{"compound": "LuAlSi2", "space_group": "P-3m1", "method": "r²SCAN", "formation enthalpy [eV per atom]": -0.41}
{"compound": "CaYZn2Ga4", "space_group": "Amm2", "method": "GGA-PBEsol", "DOS near E_F (about ±0.2 eV) [states/eV per atom]": 0.356}